Computed values

| Crystal | Symmetry | Method | Formation energy [eV atom⁻¹] |
|---|---|---|---|
| Ga<sub>2</sub>Cu<sub>9</sub>La | I4<sub>1</sub>/amd, No. 141 | DFT-r2SCAN | -0.2 |
| PtCeBa<sub>2</sub>O<sub>6</sub> | Fm-3m, No. 225 | DFT-r2SCAN | -2.6 |